DFT results

r²SCAN+U run on strontium cobaltite (SrCoO₃) (Cmcm) finished: enthalpy of formation = -1.8 eV atom⁻¹
DFT-r2SCAN run on NaSbTe2 (C2/c) finished: enthalpy of formation = -0.5 eV atom⁻¹
DFT-r2SCAN run on Fe2CrVO6 (R3) finished: enthalpy of formation = -2.1 eV atom⁻¹
DFT-HSE06 run on C2 Na2 O5 (Imm2) finished: enthalpy of formation = -1.6 eV atom⁻¹
DFT-r2SCAN run on Ba1 O6 Si2 Sr1 (P2₁) finished: enthalpy of formation = -3.2 eV atom⁻¹
DFT-r2SCAN run on LiYCo4 (F-43m) finished: enthalpy of formation = 0.0 eV atom⁻¹
DFT-r2SCAN run on Cs2 F6 Na1 Sb1 (Fm3̄m) finished: enthalpy of formation = -2.8 eV atom⁻¹
r²SCAN+rVV10 run on Mo1 Se4 Tl2 (Pnma) finished: enthalpy of formation = -0.4 eV atom⁻¹
DFT-r2SCAN run on LiAgIn2Te4 (P-42c) finished: enthalpy of formation = -0.6 eV atom⁻¹
DFT-r2SCAN run on Ca4 La1 Ru1 (C2/c) finished: enthalpy of formation = -0.1 eV atom⁻¹
DFT-PBE run on Be1 Ce1 Ir2 Si1 (P4/nmm) finished: enthalpy of formation = -0.8 eV atom⁻¹
DFT-r2SCAN run on Ni4ZnGaP2 (Pm), no spin finished: enthalpy of formation = -0.4 eV atom⁻¹
DFT-PBE run on A7 P (R-3m) finished: enthalpy of formation = 0.0 eV atom⁻¹; vs expt.: P (red, triclinic): formation enthalpy = -17.6 kJ/mol (298 K)
r²SCAN+rVV10 run on ordered MnSe₀.₅S₀.₅ (Cmc2₁) finished: enthalpy of formation = -0.9 eV atom⁻¹
DFT-r2SCAN run on LaCo3 (R-3m) finished: enthalpy of formation = 0.1 eV atom⁻¹
r²SCAN+rVV10 run on Cl9 Fr3 Sb2 (P6̄m2) finished: enthalpy of formation = -1.6 eV atom⁻¹
DFT-r2SCAN run on BaAg2Cd(PO4)2 (C2/m), no spin finished: enthalpy of formation = -2.0 eV atom⁻¹
DFT-PBE run on Cs3Lu2Br9 (P-3m1) finished: enthalpy of formation = -1.9 eV atom⁻¹
r²SCAN+rVV10 run on F6 Pb1 Rb1 Sb1 (Imm2) finished: enthalpy of formation = -2.6 eV atom⁻¹
DFT-r2SCAN run on Li2TcCl6 (P-31m) finished: enthalpy of formation = -1.4 eV atom⁻¹
DFT-r2SCAN run on Cu1 Hg4 Ni1 (P4/mmm) finished: enthalpy of formation = 0.1 eV atom⁻¹
DFT-PBE run on Bi1 La1 Rh1 (Pnma) finished: enthalpy of formation = -0.8 eV atom⁻¹
HSEsol run on NaTaSe2 (P63/mmc) finished: enthalpy of formation = -1.1 eV atom⁻¹
DFT-r2SCAN run on FeRh2As (I4/mmm) finished: enthalpy of formation = -0.2 eV atom⁻¹